Calculated properties

Compound  Space group  System  expt.  Method  Remark  Result
V$_{3}$Mo$_{3}$Ge$_{2}$  R32  -  -  HSEsol  -  density of states within about 0.2 eV of the Fermi level 0.292 states/eV per atom
Hf$_{3}$SSe$_{3}$Te$_{2}$  P3m1  -  -  HSE06+D3(BJ)  -  computed band gap 0.00 eV
CsRbGaInO$_{4}$  P2/m  -  -  HSE  -  computed band gap 3.64 eV
CdV$_{4}$GaC$_{2}$  P$\bar{6}$m2  -  -  r²SCAN  -  formation energy -0.50 eV/atom
aluminium arsenide (AlAs)  -  -  smallest direct gap = 3.13 eV (Γ point)  HISS  -  computed smallest direct gap 3.356 eV
Cs$_{3}$Au$_{2}$I  Immm  -  -  MACE-MPA-0+D3(BJ) (machine-learned potential)  -  bulk modulus 10 GPa
TiCo$_{2}$Si  Fm$\bar{3}$m  -  -  AM05  -  lowest optical phonon at the zone centre (negative if imaginary) 212.7 cm⁻¹
Zr$_{2}$AuZn  Pmm2  -  -  GGA-PBEsol  -  formation energy -0.39 eV/atom
La$_{2}$PtO$_{2}$  I4/mmm  -  -  MS2  doubtful: it includes the strain energy of another functional's geometry  formation energy -2.60 eV/atom
SrNiSi  P4/nmm  -  -  rev-vdW-DF2  -  volume 22.9 Å³/atom
TlMgZnBO3Br2  R3  -  -  GGA-PBEsol  -  electron effective mass 0.56 m_e
Ca$_{2}$AgSb  Fm$\bar{3}$m  -  -  PET-MAD-S 1.6+D3(BJ) (machine-learned potential)  -  volume 26.1 Å³/atom
Ru7Ir  Cmm2  -  -  PET-MAD-S 1.6 (machine-learned potential)  -  volume 13.6 Å³/atom
NiAgCu$_{3}$  R3m  -  -  r²SCAN  -  volume 12.5 Å³/atom
Ba$_{4}$GeS$_{5}$  I4  -  -  r²SCAN  -  electron effective mass 0.49 m_e
Pb$_{4}$Se$_{2}$STe  Cm  +1% [001] uniaxial strain  -  r²SCAN  -  energy relative to the unstrained cell 0.496 meV/atom; uniaxial stress, positive in tension 0.527 GPa
Ba$_{2}$MnTeO$_{6}$  Fm$\bar{3}$m  -  -  SevenNet-l3i5 (machine-learned potential)  not the ground state  lowest optical phonon at the zone centre (negative if imaginary) 80.60 cm⁻¹
Cs2Cu2Cl2IBr  Amm2  -  -  PET-MAD-S 1.6 (machine-learned potential)  -  lowest optical phonon at the zone centre (negative if imaginary) 38.68 cm⁻¹
La$_{4}$N$_{2}$Se$_{3}$  C2/c  -  -  optB88-vdW  doubtful: it includes the strain energy of another functional's geometry  formation energy -1.97 eV/atom
CaSr2As2  P-3m1  -  -  PET-MAD-S 1.6 (machine-learned potential)  -  formation energy -1.30 eV/atom
RbHI$_{2}$  I4/mcm  -  -  GGA-PBEsol  -  volume 36.6 Å³/atom
TiHfSSe3  P3m1  at 1.5 GPa  -  LDA  -  density of states within about 0.2 eV of the Fermi level 0.193 states/eV per atom
TmZn$_{2}$  Imma  -  -  r²SCAN  doubtful  formation energy -0.41 eV/atom
YTi$_{2}$TaO$_{8}$  I$\bar{4}$m2  -  -  GGA-PBEsol  -  bulk modulus 196 GPa
HfTi$_{4}$S$_{10}$  C2/m  ε$_{biax}$ = +0.8% in the (001) plane  -  r2SCAN+rVV10  -  lattice constant a 21.49 Å; lattice constant b 3.491 Å; lattice constant c 8.272 Å; density 3.793 g/cm³; mean distance to the nearest neighbour 2.426 Å; shortest distance from S to its first shell of neighbours 2.400 Å
Cs$_{2}$OsO$_{2}$F$_{4}$  C2/m  -  -  HSE  -  computed smallest direct gap 3.170 eV
In$_{3}$NSb$_{2}$  P3m1  -  -  GGA-PBEsol  without LO-TO splitting  highest zone-center phonon 490 cm-1
Ti$_{3}$TaIn$_{2}$  P$\bar{3}$m1  -  -  GGA-PBEsol  without LO-TO splitting  highest zone-center phonon 267 cm-1
copper (Cu)  R$\bar{3}$m  -  -  HSE12  -  density of states within about 0.2 eV of the Fermi level 0.224 states/eV per atom; mean Fermi velocity 14.39 10⁵ m/s
B19 TiAu  Pmma  -3% biaxial strain in the (100) plane  -  PET-OMat-S (machine-learned potential)  -  lowest optical phonon at the zone centre (negative if imaginary) 63.77 cm⁻¹
YPdAs  P6$_{3}$mc  -  -  MACE-MPA-0 (machine-learned potential)  -  lowest optical phonon at the zone centre (negative if imaginary) 82.16 cm⁻¹
La$_{4}$NiPt$_{3}$Zn$_{2}$  Cm  -  -  GGA-PBEsol  -  formation energy -0.77 eV/atom